Within rev-vdW-DF2, the reaction MoCp(CO)2(NO)(g) + 11 N2O(g) → Mo(s) + 7 CO2(g) + 5/2 H2(g) + 23/2 N2(g) (remark: this method missed its lab check, putting depositions too far uphill) is found to have an electronic reaction energy of -26.77 eV, a reaction free energy with each gas at 1 bar (200 °C) of -33.58 eV, a reaction free energy with each gas at 1 bar (300 °C) of -34.80 eV and a reaction free energy with each gas at 1 bar (400 °C) of -36.05 eV.
the reaction Ru(C6H6)(tmm)(g) + 4 (CH3)2NNH2(g) → Ru(s) + C6H6(g) + 4 CH3NCH2(g) + 4 HCN(g) + 7 H2(g) (tmm: trimethylenemethane) was studied in optB88-vdW//rev-vdW-DF2 (remark: this method missed its lab check, putting depositions too far uphill), where its electronic reaction energy equals 5.14 eV, its reaction free energy with each gas at 1 bar (200 °C) equals -4.45 eV, its reaction free energy with each gas at 1 bar (300 °C) equals -6.03 eV and its reaction free energy with each gas at 1 bar (400 °C) equals -7.64 eV.
the reaction of Ir(CH2CHCH2)3(g) with 51/2 O3(g) to give Ir(s), 9 CO2(g), 51/2 O2(g) and 15/2 H2O(g) was studied in RPBE//rev-vdW-DF2 (remark: this method missed its lab check, putting depositions too far uphill), where its electronic reaction energy equals -91.53 eV, its reaction free energy with each gas at 1 bar (200 °C) equals -101.75 eV, its reaction free energy with each gas at 1 bar (300 °C) equals -103.99 eV and its reaction free energy with each gas at 1 bar (400 °C) equals -106.16 eV.
Within r2SCAN+rVV10//rev-vdW-DF2, the reaction Rh(C2H4)2Cp(g) + 49/2 H2O2(g) → Rh(s) + 9 CO2(g) + 31 H2O(g) (remark: this method missed its lab check, putting depositions too far uphill) is found to have an electronic reaction energy of -79.54 eV, a reaction free energy with each gas at 1 bar (200 °C) of -89.24 eV, a reaction free energy with each gas at 1 bar (300 °C) of -91.17 eV and a reaction free energy with each gas at 1 bar (400 °C) of -93.04 eV.
Within optB88-vdW//rev-vdW-DF2, the reaction CoCp(CO)2(g) + Si2H6(g) → CoSi2(s) + 5/2 C2H2(g) + 2 CO(g) + 3 H2(g) (remark: this method missed its lab check, putting depositions too far uphill) is found to have an electronic reaction energy of 5.17 eV, a reaction free energy with each gas at 1 bar (200 °C) of 1.23 eV, a reaction free energy with each gas at 1 bar (300 °C) of 0.50 eV and a reaction free energy with each gas at 1 bar (400 °C) of -0.24 eV.